Computed values

The band of the Si-O stretch of OH bonded to Si (mixed with the motion of the slab's own bonds; symmetric Si-O stretch of OH bonded to Si; the lower in wavenumber of 2 such; one mode per cell) at the reacting site after the step O-H* + SiMe3Cl → O-SiMe3* + HCl on a-SiO2 surface at a coverage of 4.1 OH/nm² (lateral cell size 1.5 nm²) was studied in PBEsol (remark: one small patch, and a learned potential made the glass; the product may have lower forms), where its mean length of the stretching bonds equals 1.641 Å.
Within scalar-relativistic MP2, a single gas-phase pair of neutral Se and Te atoms (lowest electronic state found, relative to the separated-atom limit) (remark: not checked against measurements) is found to have an interaction energy (0.35 Å apart) of 7120.7 eV, an interaction energy (0.8 Å apart) of 532.6 eV, an interaction energy (0.9 Å apart) of 326.4 eV, an interaction energy (1 Å apart) of 205.9 eV, an interaction energy (1.1 Å apart) of 133.8 eV and an interaction energy (1.2 Å apart) of 88.47 eV.
Within rev-vdW-DF2, the reaction SiF3CH3* → SiF2CH3* + F* on Si-terminated tetragonal WSi2(112) (remark: not checked against measurements) is found to have a reaction energy (each species adsorbed separately) of -0.83 eV.
the TS of Si(CH3)3(OCH3) + Si(NH2)(OSiH3)3 → Si(CH3)3(NHSi(OSiH3)3) + CH3OH (gas phase) (singlet path; second reactant: a molecular model of an amino group on oxide; surface modeled: silicon oxynitride) was studied in ωB97X-D3(BJ), where its magnitude of the imaginary frequency equals 142 cm-1, its O-Si distance (additional bond between the two reactants) equals 2.03 Å, its O-Si Mayer bond order (additional bond between the two reactants) equals 0.47 and its total Hirshfeld charge on the first reactant's atoms equals -0.03 e.
Within rev-vdW-DF2//r²SCAN+rVV10, Si(100)-(2×1) with one Cl on each dimer atom and adsorbed NbCl5 (molecular adsorbate, areal density 0.85 nm⁻²) (remark: not checked against measurements) is found to have an adsorption energy (negative if bound) of -0.34 eV.
Within HSE06 on r²SCAN geometries, a Zn atom (bonded to 4 O at 1.91 to 2.00 Å) in amorphous mixed oxide of indium, gallium and zinc in the atomic proportions 1:1:4 (pristine, quenched model 2) (remark: such values missed their lab check; a learned potential made the glass) is found to have a quadrupole coupling C_Q of ⁶⁷Zn of -20.5 MHz.
the dissociation step *Ti(NH2)Br2 → *TiBr2 + *NH2 on the (100) facet of TiN terminated by both N and Ti was studied in harmonic transition-state theory on RPBE//rev-vdW-DF2, where its log10 of the forward rate constant in s⁻¹ (200 °C) equals -1.5, its log10 of the forward rate constant in s⁻¹ (300 °C) equals 1.0, its log10 of the forward rate constant in s⁻¹ (400 °C) equals 2.7 and its log10 of the backward rate constant in s⁻¹ (300 °C, per site at unit coverages) equals 9.3.
the MoSi2(10-11) surface reaction CH3CCH* → CH3CC* + H* (hexagonal crystal structure, Si-terminated slab) was studied in rev-vdW-DF2 (remark: this method missed its lab check; a much lower path may exist), where its activation barrier from the adsorbed reactant equals 1.49 eV and its energy of the transition state relative to the gas-phase reactant equals -1.14 eV.
the Ruddlesden-Popper phase Sr3Ti2O7 with 1 Al-for-Ti and 1 Nb-for-Ti substitutions per 2 formula units (lowest arrangement found, stress-free, space group Amm2, the ideal Ruddlesden-Popper cell's axes a ≤ b) was studied in PBEsol on r²SCAN+rVV10 geometries (remark: not checked against measurements), where its mean Born effective charge of Sr along a equals 2.45 e, its mean Born effective charge of Sr along b equals 2.45 e, its mean Born effective charge of Sr along c equals 2.66 e, its mean Born effective charge of Ti along a equals 7.07 e, its mean Born effective charge of Ti along b equals 7.07 e and its mean Born effective charge of Ti along c equals 5.18 e.
A zinc divacancy (Va_Zn–Va_Zn) in InGaZnO4 in P2/m (Ga and Zn ordered in rows, charge -1, spin 1/2, about C1 symmetry, nucleus: Ga with 5 O at 1.88 to 2.06 Å, 2.89 Å from the atom with the most spin) was studied in DD-PBE0 on HSE06 geometries (remark: the isotropic part lacks core polarization), where its isotropic ⁶⁹Ga hyperfine coupling a equals -44.1 MHz and its axial ⁶⁹Ga hyperfine coupling b (A∥ = a + 2b) equals 1.57 MHz.
Within r²SCAN+rVV10, an unsupported w-GaN(11-20) film (P6_3mc, 10 cation layers) (H2O coverage of 4 per 29 Å² on each side) (remark: not checked against measurements) is found to have a surface stress along the cell's 5.19 Å edge (positive if tensile) of -0.42 N/m, a surface stress perpendicular to the cell's 5.19 Å edge (positive if tensile) of 1.69 N/m and a magnitude of the shear surface stress along the cell's 5.19 Å edge of 0.00 N/m.
aqueous [Fe(C2H3O2)(H2O)5]⁺ (octahedral, quintet, ligand bound by 1 carboxyl O; ligand, in any protonation state: acetate) was studied in B3LYP-D4/C-PCM with no outer waters, where its O-H bond length of the most positive H equals 0.971 Å, its zero-point energy equals 450.4 kJ/mol and its coordination number of Fe equals 6.